Calculated properties

[RPBE] carbon grain boundary diffusion in fcc rhodium at the Σ9 (114)[1-10] symmetric tilt GB (remark: the same calculation in r2SCAN missed its lab check): segregation energy relative to the most stable site in bulk Rh (negative = favourable) = -0.45 eV
[r2SCAN] orthorhombic hafnium(IV) oxide (HfO2) (Pca21), (N_O–C_O) defect complex, charge-state-specific ground-state geometry (remark: not checked against measurements): V_rel (q = 0) = 3.0 Å³
[HSE06] monoclinic (P21/c) ZrO2 with Al on 6.25% of cation sites and Cl on 3.12% of anion sites, fully relaxed Zr30Al2O62Cl2 supercell, one special quasi-random structure: orientationally averaged static dielectric constant, clamped cell = 19.2, minimum principal value of the static relative permittivity tensor at fixed strain = 16.6, middle eigenvalue of the static dielectric tensor at fixed strain = 19.9, largest eigenvalue of the static dielectric tensor at fixed strain = 21.1
[LAK on r2SCAN geometries] In-Ga-Zn oxide (amorphous, 4:1:1 metal atomic ratio), In atom (with a share of the trapped electrons; neighbours O at 2.18, 2.22, 2.24 and 2.45 Å; nearest metal Ga at 2.68 Å; 1.72 Å from the defect) at an O vacancy holding one H (charge -1; as H on metal; the missing O was bonded to 1 In and 2 Ga; nearest metals Ga at 1.6 Å, In at 1.7 Å, Ga at 2.1 Å, In at 3.5 Å and In at 3.6 Å) (remark: such values missed their lab check, which had only other elements; a learned potential made the glass; it may ionize in a larger cell; metals trap two of the electrons, and in HSE06 such forms are almost never as stable as charge +1): ¹¹⁵In quadrupolar coupling constant C_Q = -276 MHz, EFG asymmetry parameter η = 0.30
[PBEsol ΔSCF on r2SCAN+rVV10 geometries] clean AlN(10-10) surface, C atom (in C2H6N; bonded to 3 H and N; C-N 1.42 Å) of reacted W(NtBu)2(NMe2)2 (split into C10H24N3W (on Al and N) and C2H6N (on Al)), surface coverage 0.59 nm⁻² (remark: its lab check passed, but had no case like this; other products may be lower): BE(C 1s) relative to E_vac of the surface prior to adsorption (single-line experimental calibration) = 290.49 eV
[HSE06 on r2SCAN+rVV10 geometries] wurtzite AlN doped with O (6.25% of anion sites), charge-compensated by cation vacancies (2.08% of cation sites), (0001) film at -3% biaxial strain, Al47N45O3 cell, lowest unconstrained path found for polarization reversal in 48 formula units (remark: not checked against measurements): barrier height for polarization switching = 93.7 meV per formula unit
[harmonic transition-state theory on optB88-vdW//rev-vdW-DF2] Rh(CH2CHCH2)(CO)2* → Rh(CH2CHCH2)(CO)* + CO* step on a mixed Al/Rh-terminated RhAl(110) slab carrying 2.0 co-adsorbed CH2CHCH2 per nm², slab cell with a surface area of 1.01 nm² (remark: the same calculation in rev-vdW-DF2 missed its lab check on clean surfaces' barriers; may be too fast, as any rise to the separated fragments isn't counted): log10 of the rate constant of the forward reaction in s⁻¹ at 200 °C = 10.4, log10 of the rate constant of the forward reaction in s⁻¹ at 300 °C = 11.0, log10 of the rate constant of the forward reaction in s⁻¹ at 400 °C = 11.3, log10 of the reactive sticking coefficient at 300 °C, neglecting site blocking by the layer = 0.0
[transition-state theory on rev-vdW-DF2//r2SCAN+rVV10] (0001) LaF3 surface, ligand transfer F* + SiCl3(CH3) → Cl* + SiFCl2(CH3), which hands Cl to a top La atom (originally bonded to 9 F), 1.33 nm² slab cell (remark: r2SCAN+rVV10 missed its lab check on barriers; other bonds change too; this method's largest rise lies between other states): log10 of the first-order rate constant in s⁻¹ for reaction of the adsorbed reactant at 150 °C = 10.5, log10 of the first-order rate constant in s⁻¹ for reaction of the adsorbed reactant at 250 °C = 10.9, log10 of the first-order rate constant in s⁻¹ for reaction of the adsorbed reactant at 350 °C = 11.2
[rev-vdW-DF2//r2SCAN+rVV10] Si(110), with one H on each top Si atom, etch step (*Si)(*SiH)2Si• + COF2(g) → (*Si)(*SiH)2SiF + COF(g) (the dangling bond taking F from COF2), 1.25 nm² cell (remark: not checked against measurements): ΔE_ads prior to reaction (< 0 when bound) = -0.19 eV, E(separated products) − E(separated reactants) = -0.47 eV, reaction energy before product desorption (relative to isolated reactants) = -0.64 eV, E_des of the gaseous product = 0.17 eV
[TASK on r2SCAN geometries] Sb-doped ZnTe (F-43m, 5.6×10²⁰ cm⁻³, 3.12% of Te sites substituted), periodic dopant array, charge state q = 0, cell fixed to the undoped r2SCAN+rVV10 lattice, no SOC (remark: not checked against measurements): impurity scattering potential for holes (rms matrix element times cell volume) at q = 0.52 Å⁻¹ and 0.21 eV from the valence band edge = 130 eV Å³
[r2SCAN] cubic vanadium(IV) carbide (VC) (Fm-3m), under uniaxial tension along [111], all other stress components relaxed (remark: run without spin, though a magnetic state lies lower at the highest stress; past the first instability in r2SCAN): true stress σ at a tensile strain of 10% = 46.1 GPa, true stress σ at a tensile strain of 12.5% = 55.2 GPa, true stress σ at a tensile strain of 15% = 63.2 GPa, true stress σ at a tensile strain of 17.5% = 69.7 GPa, true stress σ at a tensile strain of 20% = 74.3 GPa, true stress σ at a tensile strain of 22.5% = 77.5 GPa
[RPBE on r2SCAN geometries] hexagonal vanadium(III) nitride (VN) (P-6m2), vacancy-mediated Fe diffusion, on the V sublattice, in a pair with one V vacancy (remark: not checked against measurements): solute–vacancy binding energy (positive = attractive) = 0.04 eV
[HSE06 on r2SCAN geometries] amorphous indium-zinc oxide (1:2 In:Zn), Zn atom (bonded to 4 O; 2.43 Å from the defect) at interstitial H (charge -1; as a hydroxyl; nearest metals Zn at 2.4 Å, Zn at 2.4 Å, Zn at 2.4 Å, Zn at 2.4 Å and In at 2.5 Å) (remark: such values missed their lab check; a learned potential made the glass; it may ionize in a larger cell; metals trap two of the electrons, and in HSE06 such forms are almost never as stable as charge +1): ⁶⁷Zn quadrupolar coupling constant C_Q = 22.1 MHz
[r2SCAN-D4//ωB97X-D3(BJ)] gas-phase protolysis Ni(CH2CHCH2)Cp + HBr → NiCpBr + CH3CHCH2 (remark: the same calculation in ωB97M-V missed its lab check on transition metals' reaction enthalpies): enthalpy change from reactants to products at 298 K = -49.9 kJ/mol
[PBEsol + non-self-consistent spin-orbit coupling on rescaled r2SCAN geometries] hexagonal rhenium (Re) (P63/mmc), freestanding (0001) thin film (t = 0.67 nm), 3 atomic layers thick, [1-100] transport direction, T = 300 K (remark: not checked against measurements): ballistic-limit G/W (chemical potential shift Δμ = -0.2 eV) = 13.1 G₀/nm, ballistic-limit G/W (chemical potential shift Δμ = -0.1 eV) = 14.1 G₀/nm, ballistic-limit G/W (chemical potential shift Δμ = +0.1 eV) = 14.2 G₀/nm, ballistic-limit G/W (chemical potential shift Δμ = +0.2 eV) = 13.1 G₀/nm
[HSE06 on r2SCAN geometries] amorphous InGaZnO4 (a-InGaZnO4), O atom (bonded to 2 In and 1 Ga; 2.96 Å from the defect) at an O vacancy with one H 4.2 Å away (charge -1; as H on metal; the missing O was bonded to 2 In, 1 Ga and 1 Zn; the metals nearest to the vacant site are In at 1.6 Å, In at 2.0 Å, Zn at 2.2 Å, Ga at 3.3 Å and Ga at 3.4 Å) (remark: such values missed their lab check; a learned potential made the glass; metals trap two of the electrons, and in HSE06 such forms are almost never as stable as charge +1): ¹⁷O quadrupole coupling constant (C_Q) = 6.30 MHz
[r2SCAN on HSE06 geometries] tetragonal rutile tin(IV) oxide, (N_O–N_O) defect complex, charge state -1, total spin 1/2, point group approx. Cs: N↑ − N↓ summed over all N atoms = 0.96 electrons, N↑ − N↓ summed over all O atoms = 0.06 electrons, N↑ − N↓ summed over all Sn atoms = -0.02 electrons
[r2SCAN] 4H-carborundum, (H_i–Vac_C) defect complex, C k-site, spin moment 1 μB at q = +2, 0 μB at q = +1, not the ground-state structure at q = +2 but a metastable one (remark: one charge is never the lowest (negative U); this method missed its lab check): double donor level (+2/+1) above E_v = 0.35 eV, double donor level (+2/+1) below E_c = 2.25 eV
[r2SCAN+rVV10] α-quartz SiO2(0001) surface with 9.7 F atoms/nm², etch step (*O)SiF3 + ClF3(g) → *OClF2 + SiF4(g) (ClF3 breaking the last Si-O back bond; once the site has reacted with 1 HF), A_cell = 1.44 nm² (remark: the saddle covers only a later part of the step): change Δp in the outward component of the cell's electric dipole moment from the starting surface to the activated complex = -0.19 e Å
[rev-vdW-DF2] reaction Al(CH3)2Cl* → Al(CH3)Cl* + CH3* on Al-terminated γ-TiAl(110) precovered with 7.3 Br per nm², slab cell with a surface area of 1.37 nm² (remark: the layer has a lower arrangement that the search missed; the barrier may be too high, as the path starts above the reactants' lowest state; the surface itself rearranges; may include a further rebuilding of the surface): Al-C bond length in the transition state (breaking bond) = 2.49 Å, ν_imag of the transition state (magnitude, slab frozen) = 100 1/cm, net atomic Bader charges summed over the adsorbate in the transition state = -0.06 e, zero-point energy contribution to the forward activation barrier = -0.01 eV
[HISS] zinc-blende ZnS (F-43m), Au on Zn's site, net spin 2 μB at charge +1 and 1 μB at charge 0: configuration coordinate displacement ΔQ for the +1/0 transition = 2.14 amu^½ Å, largest atom displacement on changing charge state, +1/0 = 0.09 Å
[CCSD(T)//ωB97X-D3(BJ)] gas-phase dissociative ionization e⁻ + GaMe2(tBu) → GaMe(tBu)⁺ + CH3 + 2 e⁻ (remark: not checked against measurements): thermochemical reaction threshold ΔE(0 K) = 9.00 eV
[r2SCAN] amorphous indium-zinc oxide (1:5 In:Zn), Zn atom (bonded to 4 O at 1.91 to 2.03 Å) (the highest in coupling of 3 such), undefected host, quenched structure no. 4 (remark: such values missed their lab check; a learned potential made the glass): ⁶⁷Zn quadrupolar coupling constant C_Q = 25.9 MHz, EFG asymmetry parameter η = 0.74
[r2SCAN] cubic lithium fluoride (LiF) (Fm-3m), under uniaxial tension along [111], all other stress components relaxed: transverse strain perpendicular to the loading direction and to [1-10] at 1% tensile strain = -0.2 %, transverse strain perpendicular to the loading direction and to [1-10] at 2.5% tensile strain = -0.4 %, transverse strain perpendicular to the loading direction and to [1-10] at 5% tensile strain = -0.7 %, transverse strain perpendicular to the loading direction and to [1-10] at 7.5% tensile strain = -0.9 %, transverse strain perpendicular to the loading direction and to [1-10] at 10% tensile strain = -1.0 %, transverse strain perpendicular to the loading direction and to [1-10] at 12.5% tensile strain = -1.0 %
[optB88-vdW//rev-vdW-DF2] reaction Ir(MeCp)(chd)* → Ir(chd)* + (MeCp)* on Ir(100), chd: 1,3-cyclohexadiene (remark: the same calculation in rev-vdW-DF2 missed its lab check; an adsorbate's ring lies on the surface, and has nearly left its metal): E_a from the adsorbed reactant = 0.59 eV
[HSE06] near-interface V_O–H complex for SiO2 on strain-relaxed Si0.25Ge0.75(001), 0.0 Å deep in a-SiO2, measured from interface 1 (remark: one site in one model; not checked against measurements): energy gain on capture of a free H atom (positive if bound) without change of the charge state 0 = 1.03 eV, energy gain on capture of a free H atom (positive if bound) without change of the charge state -1 = 4.23 eV, E_b vs. free H atom (E_F = E_V of Si0.25Ge0.75, positive when bound) = 1.55 eV, H removal energy referenced to the free atom at E_F = (E_c + E_v)/2 of Si0.25Ge0.75 (positive if bound) = 1.34 eV, binding energy relative to an isolated H atom with the Fermi level at the conduction band minimum of Si0.25Ge0.75 (positive = bound) = 1.75 eV
[RPBE//rev-vdW-DF2] reaction Co(tmeda)Cl2(g) + 3 SiH2I2(g) → CoSi2(s) + tmeda(g) + SiCl2(g) + 3 H2(g) + 3 I2(g), tmeda: tetramethylethylenediamine (remark: this method missed its lab check, putting depositions too far uphill): electronic energy of reaction = 3.05 eV, free energy change of the reaction at 200 °C, 1 bar of each gas = 0.65 eV, free energy change of the reaction at 300 °C, 1 bar of each gas = 0.22 eV, free energy change of the reaction at 400 °C, 1 bar of each gas = -0.23 eV
[r2SCAN+rVV10 on rev-vdW-DF2 geometries] pristine RuAl(110), ordered monolayer of the carboxylic acid C19H38O2 (R-COOH → RCOO* + ½ H2, R = octadecyl), molecular coverage 3.99 nm⁻², 1 per periodic cell (remark: this kind of calculation missed its lab check; r2SCAN+rVV10's magnetism here may be an artefact; such changes were mostly too negative): Φ_coated − Φ_uncoated = -1.48 eV
[HSE06] W on Ga's site with added H near the interface of amorphous Al2O3 on β-Ga2O3(-201), 0.3 Å from interface 1 on the β-Ga2O3 side (remark: one site in one model; the passivant doesn't stay bonded at the defect): net magnetic moment (spin only) in charge state +2 = 2 μ_B, Hirshfeld spin moment of the W atom carrying the most spin, charge state +2 = 1.51 μ_B
[r2SCAN+rVV10//rev-vdW-DF2] Mo(acac)3 adsorbed on Mo(110) precovered with 3.4 C2H5 per nm², 1.75 nm² cell, acac: acetylacetonate (remark: the same calculation in rev-vdW-DF2 missed its lab check on clean surfaces): adsorption energy, with more negative values meaning stronger binding = -4.05 eV, change in adsorbate binding energy from the clean surface (positive = weakened, negative = strengthened) = 3.23 eV
[harmonic transition-state theory on rev-vdW-DF2] the reaction SiH3N(CH3)2* → SiH2N(CH3)2* + H* on Si-terminated tetragonal MoSi2(112) precovered with 8.1 Cl per nm², 1.24 nm² cell (remark: this method missed its lab check on clean surfaces' barriers; the layer has a lower arrangement that the search missed; the saddle has no imaginary mode on a rigid slab; the surface itself rearranges; may include a further rebuilding of the surface; may be too fast, as any rise to the separated fragments isn't counted): log10 of the reactive sticking coefficient at 300 °C, neglecting site blocking by the layer = -14.7
[HSE06 on r2SCAN geometries] In-Ga-Zn oxide (amorphous, 1:2:1 metal atomic ratio), Zn atom (bonded to 5 O; to 4 O without the defect; 2.87 Å from the defect) at interstitial H (charge +1; as a hydroxyl; nearest metals Ga at 2.4 Å, Ga at 2.5 Å, Zn at 2.9 Å, In at 3.1 Å and Ga at 3.2 Å) (remark: such values missed their lab check; a learned potential made the glass): ⁶⁷Zn quadrupolar coupling constant C_Q = 16.4 MHz